Calculations on V$_{2}$K$_{4}$O$_{7}$ in C2/m with hybrid DFT (HSE06) yield a calculated band gap of 5.07 eV.
Calculations on the (1 1 0) facet of AlPd$_{3}$ in Pm-3m with DFT (r2SCAN) yield a workfunction of 4.49 eV.
Calculations on the (1 0 0) facet of double perovskite MoMnBa$_{2}$O$_{6}$ with r2SCAN+U yield a surface energy of 1.09 J/m^2.
Calculations on the (1-11) surface of Cs8Cu16AuV7Se32 in P1 with r2SCAN+rVV10 yield a surface energy of 0.22 J/m^2.
Calculations on the (411) surface of Fe8Al in I4/mmm with DFT (r2SCAN) yield a surface energy of 2.48 J/m^2.
Calculations on bismuth on the selenium site in ordered Mg$_{0.25}$Zn$_{0.75}$Se in P-43m with r2SCAN, against HSE06's band edges yield a defect donor level below the conduction band edge of 1.79 eV, an acceptor level above the VBM of 1.57 eV and a deepest defect level measured from the nearest band edge of 1.07 eV.
With DFT (r2SCAN), we obtain for the (1 1 1) facet of Th$_{3}$Tb in Pm-3m a workfunction of 3.64 eV.
Calculations on Cr$_{4}$Zr$_{2}$Si$_{5}$ in Ibam (spin-restricted) with DFT (r2SCAN) yield a ρ of 5.91 g/cm^3, an E$_{coh}$ of 4.87 eV/atom and a N(E$_{F}$) of 0.594 per eV per atom.
With DFT (r2SCAN), we obtain for the (0 1 0) facet of CuLa$_{3}$O in Cmcm a workfunction of 2.81 eV.
In experiments on WCaO4 (scheelite, I41/a), the density is 6.1 g/cm³ (specific gravity). Calculations on WCaO$_{4}$ in P2/c with DFT (r2SCAN) yield a ρ of 6.27 g/cm^3, a ΔE vs. competing phases of 33 meV per atom and an E$_{coh}$ of 6.41 eV/atom.
Calculations on a nitrogen interstitial defect in SnCoFe$_{2}$ in F-43m with DFT (r2SCAN) yield an E$_{bind}$ (single N interstitial) of -1.19 eV, a ΔV on adding one N atom of 8.3 Å3 and a M$_{tot}$(host cell + one N atom) − M$_{tot}$(host cell) of 0.61 μB.
With DFT (r2SCAN), we obtain for the (2 0 1) facet of PdV$_{20}$Si$_{4}$C$_{7}$ in Cmm2 a surface energy of 2.67 J/m^2.
Calculations on NiZr$_{16}$As$_{15}$ in Im-3m with DFT (r2SCAN) yield a shear modulus G of 70 GPa and an elastic modulus of 176 GPa.
With DFT (r2SCAN), we obtain for CoFeZr in Imma (spin-restricted) a formation enthalpy of 0.04 eV/atom.
Calculations on RbFeBP$_{2}$O$_{9}$H in P2$_{1}$/c with r2SCAN+U yield a net magnetic moment μ of 0.00 μB/atom.
Calculations on KGd2CuS4 in Cmcm with DFT (r2SCAN) yield a ρ of 4.86 g/cm^3, a ΔE vs. competing phases of -28 meV per atom and an E$_{coh}$ of 4.97 eV/atom.
With DFT (r2SCAN), we obtain for the (0 0 1) facet of Sn$_{5}$Ac in Immm a surface energy of 0.57 J/m^2.
Calculations on Au$_{2}$CaO$_{4}$ in I4$_{1}$/a with hybrid DFT (HSE06) yield a net magnetic moment μ of 0.00 μB/atom.
Calculations on half-Heusler MgCuSb in F-43m with DFT (r2SCAN) yield a net magnetic moment μ of 0.00 μB/atom.
With DFT (r2SCAN), we obtain for a fluorine interstitial defect in tetragonal V$_{5}$Si$_{3}$ a ΔV on adding one F atom of 11.8 Å3 and a M$_{tot}$(host cell + one F atom) − M$_{tot}$(host cell) of 0.00 μB.
Calculations on β-CrAsO$_{4}$ with r2SCAN+U yield an elongation of the equilibrium morphology of 1.15, an ECS flatness of 1.27, an area fraction of the dominant facet family in the Wulff shape of 30 %, an area-averaged γ of the equilibrium crystal shape (ECS) of 1.13 J/m^2 and a formation energy of a 5 nm nanoparticle of -1.714 eV/atom.
With r2SCAN+rVV10, we obtain for Mn$_{3}$Li$_{2}$I$_{8}$ in R-3m a net magnetic moment μ of 0.00 μB/atom.
With DFT (r2SCAN), we obtain for Ag$_{3}$Ti in Pmmn a formation enthalpy of 0.08 eV/atom.
With r2SCAN, without spin-orbit coupling, over all directions, we obtain for HfSe2 in P-3m1 a conduction-band effective mass of 0.48 m₀.